## Al₃B₂P₅ in I4̄m2, no. 119, on the lattice of Al3B2As5
GGA-PBEsol results
effective mass of electrons: 0.39 m_0

## Sc₂In₂P₃F₃ in C2, no. 5, +1.5% uniaxial strain along [010]
GGA-PBEsol results
effective mass of electrons: 0.22 m_0

## NiHgF₆ in R3̄, no. 148
GGA-PBEsol results
effective mass of electrons: 2.98 m_0

## Cd₅S₄Se in R3m, no. 160, +0.5% biaxial strain in the (0001) plane
GGA-PBEsol results
effective mass of electrons: 0.09 m_0

## Tl₃SbF₆ in R3, no. 146
r²SCAN results
effective mass of electrons: 1.00 m_0

## SeO₂ in P2₁2₁2₁, no. 19, +3.6% shear strain between [100] and [001]
HSE06+D3 results
effective mass of electrons: 1.22 m_0

## ZnAl₂SnN₄ in I4̄2m, no. 121
LDA results
effective mass of electrons: 0.22 m_0

## AlBr2I in C2/m
LDA results
effective mass of electrons: 1.02 m_0

## tetragonal CHN, at 2 GPa
MGGAC results
effective mass of electrons: 0.94 m_0

## MgCdHg₂S₄ in P3m1, no. 156
GGA-PBEsol results
remark: doubtful: the gap is so narrow that the bands may be inverted
effective mass of electrons: 0.06 m_0

## Sc₅Ga₃N₈ in P2/m, no. 10
GGA-PBEsol results
remark: doubtful
effective mass of electrons: 0.37 m_0

## As₂O₃ in P4̄2₁c, no. 114
vdW-DF-cx results
effective mass of electrons: 0.73 m_0

## Li₂Al₂SiS₆ in Cc, no. 9, on the lattice of Li2Ga2SiS6
r²SCAN results
effective mass of electrons: 0.42 m_0

## wolframite InTaO₄
LAK results
effective mass of electrons: 1.10 m_0

## Ca₃TeO₆ in R3̄, no. 148
LDA results
effective mass of electrons: 0.56 m_0

## Mg5Se4Te in I4/mmm
WC results
effective mass of electrons: 0.32 m_0

## MgCd₃Zn₂S₆ in P3m1, no. 156, -3% biaxial strain in the (11-20) plane
LDA results
effective mass of electrons: 0.16 m_0

## SnSi₂O₆ in C222, no. 21
GGA-PBEsol results
effective mass of electrons: 0.62 m_0

## monoclinic HfO₂, +3% shear strain between [010] and [001]
rSCAN results
effective mass of electrons: 1.48 m_0

## Pb3MoO6 in C2/m
EV93 results
effective mass of electrons: 0.77 m_0

## As2S2Se in R-3m, -0.75% biaxial strain in the (0001) plane
r²SCAN+D3(BJ) results
effective mass of electrons: 0.17 m_0

## SnBi₄S₇ in Cm, no. 8
r²SCAN+rVV10 results
effective mass of electrons: 0.28 m_0

## BaPbHf2O6 in Fm-3m
r²SCAN results
effective mass of electrons: 0.38 m_0

## SiO2 in I-42d, at 6 GPa
GGA-PBEsol results
effective mass of electrons: 0.49 m_0
lab value: SiO2 (amorphous): electron mass = 0.5 m_e (film, tunnelling effective mass, thermally grown thin oxide, Fowler-Nordheim tunnelling)